TiI4 adsorbed on Ru(0001) precovered with 1 ML H in fcc hollows, coverage 0.99 per nm², intact; r²SCAN+rVV10; adsorbate charge state from Bader charge analysis (net charge, electron gain negative) 0.00 e; adsorption-induced work function change -0.04 eV
HfF4(100) surface, ligand transfer F* + Hhfac → hfac* + HF, which hands hfac to a top Hf atom (originally bonded to 6 F), 1.52 nm² cell; transition-state theory on rev-vdW-DF2//r²SCAN+rVV10 (remark: r2SCAN+rVV10 missed its lab check on barriers; the products lie above the transition state); log10 of the kinetic constant in s⁻¹ for the adsorbed molecule passing over the barrier at 150 °C 6.9; log10 of the kinetic constant in s⁻¹ for the adsorbed molecule passing over the barrier at 250 °C 8.0; log10 of the kinetic constant in s⁻¹ for the adsorbed molecule passing over the barrier at 350 °C 8.8
In-Ga-Zn oxide (amorphous, 2:2:1 metal atomic ratio), O atom (bonded to 2 In and 1 Ga; 3.96 Å from the defect) at interstitial H (charge -1; as H on metal; nearest metals In at 1.8 Å, Ga at 2.7 Å, In at 2.9 Å, Ga at 3.3 Å and Ga at 3.7 Å); HSE06 on r²SCAN geometries (remark: such values missed their lab check; a learned potential made the glass; usually not the lowest form at this charge; includes a lasting rearrangement of the glass); C_Q (e²qQ/h) of ¹⁷O 5.63 MHz
gas-phase dissociative electron attachment e⁻ + iPrCp → C8H10 (SMILES CC(C)C1=CC=C[C]1) + H⁻, parent molecule: isopropylcyclopentadienyl radical; B2GP-PLYP-D3(BJ)//ωB97X-D3(BJ) (remark: not checked against measurements); Eth (thermochemical, 0 K) 4.30 eV
Zn replacing Al at the (112)[1-10] STGB in θ-CuAl2, one solute atom per 0.83 nm²; PBEsol (remark: not checked against measurements; the fracture surfaces are metastable); Δ(2γ_int) per solute atom in the Rice-Wang model, solute at its most stable site on either fracture surface (negative = embrittling) -0.13 eV
bare (010) surface of NiSi (space group Pnma, b < a and b < c), F atom (bonded to Si of the surface) of reacted MoF6 (split into F4Mo (on Ni and Si) and 2 × F (on Si)), coverage 0.89 per nm²; PBEsol ΔSCF on r²SCAN+rVV10 geometries (remark: its lab check passed, but had no case like this; the thin slab distorts; the surface is metastable, as it has a lower form; other products may be lower); F 1s core-level binding energy (CLBE, Fermi-level reference, aligned to one measured peak) 685.04 eV
ZrO2, tetragonal, S.G. P42/nmc, cation sites 12.5% Al and 6.25% Mo, stress-free, one quasi-random Zr26Al4Mo2O64 cell; r²SCAN+rVV10 (remark: the tetragonal cell is distorted, and is tetragonal only on average); ECN(Al) 4.5; mean bond length around Al 1.849 angstrom; ECN(Zr) 6.4; mean bond length around Zr 2.137 angstrom; ECN(Mo) 4.8; mean bond length around Mo 1.869 angstrom
hexagonal titanium diboride in P6/mmm, hexagonal, vacancy-mediated Ru diffusion, on Ti's site, paired with a vacancy of Ti; r2SCAN (remark: not checked against measurements; activation energies built on it missed their lab check); migration barrier within the (001) plane 5.72 eV; upper bound on the barrier to 3D long-range migration, Em 8.98 eV; maximum saddle-point energy of the dopant-moving jumps, with the lowest dopant–vacancy pair as zero 5.20 eV
intermediate in the aqueous cleavage of the Si-O bond of Si(OSi(OH)3)2(OH)-OSi(OH)3 (a cluster model of SiO2) by F⁻, 3 further explicit waters, etchant at 1 mol/L, associative path; at this point: adduct; ωB97M-V/SMD//B3LYP-D4; Si-O WBO (bond to leaving group) 0.50; IAO-derived charge of the silicon center 1.92 e; IAO partial charge of the leaving oxygen atom -1.02 e; new-bond Si–F Wiberg index 0.45
gaseous SnH2Ph, name: dihydrido(phenyl)tin; PBE0-D3(BJ)//ωB97X-D3(BJ) (remark: not checked against measurements); vertical IP 7.44 eV; adiabatic ionization potential 6.72 eV; E(neutral) − E(anion) with both at the neutral equilibrium geometry 1.34 eV; EA (adiabatic) 1.93 eV; anion VDE 2.41 eV
conversion of aqueous [Zn(NH3)(H2O)5]²⁺ to [Zn(NH3)(OH)(H2O)3]⁺ and H⁺ accompanied by loss of one H2O; ωB97M-V/SMD//B3LYP-D4 with no outer waters and a literature proton hydration energy (remark: this method missed its lab check; the method's mean absolute error on like measurements is 4.1 log units); acidity constant pK_a at 25 °C 6.7; ΔrG° at 25 °C 38.1 kJ/mol
reaction cyclo[CCCHCHCHCH]* → CHCHCHCCCH* on Si-terminated hexagonal MoSi2(10-11); rev-vdW-DF2; r‡(C–C), breaking bond 2.18 angstrom; magnitude of the TS imaginary frequency with the slab atoms held fixed 287 cm-1; net charge on the adsorbate at the saddle point (Bader partitioning) -3.04 e; change in forward activation energy on including zero-point energy -0.12 eV
Co-site Si at the Σ11 symmetric tilt grain boundary with (113) boundary plane and [1-10] tilt axis in fluorite CoSi2, substituting on the most compressed Co site, one antisite atom per 0.94 nm²; r2SCAN (remark: not checked against measurements); solute binding energy relative to a substitutional site in bulk CoSi2, negative if bound 1.30 eV
coincidence interface of Rh(111) with bcc Ta(110), matched at 6:5 surface cells, rotated by 19.5°, Ta strained by -0.4% and -2.4%; r2SCAN (remark: an idealized interface); lowest formation energy of an interfacial Rh vacancy (against bulk Rh) 0.54 eV; lowest formation energy of an interfacial Rh interstitial (against bulk Rh) 5.57 eV
P42/nmc tetragonal ZrO2, La on 6.25% of cation sites, compensating O vacancies on 1.56% of O sites, stress-free, one quasi-random Zr30La2O63 cell; r²SCAN+rVV10 (remark: not checked against measurements); arithmetic mean of the Voigt and Reuss bulk moduli 180 GPa; G_VRH 61 GPa
In-Ga-Zn oxide (amorphous, 3:1:2 metal atomic ratio), O atom (neighbours Ga at 1.85 Å (which has 4 O), In at 2.11 Å (5 O), In at 2.13 Å (6 O)), defect-free, quenched sample 4, 1 eV broadening, energy scale calibrated to ZnO's measured peak; r²SCAN with half a core hole (remark: not checked against measurements; a learned potential made the glass); O K-edge XANES peak height (absolute cross section, peak 1 of 2) 0.76 Mb; O K-edge absorption cross section at the 2nd of 2 peaks 1.44 Mb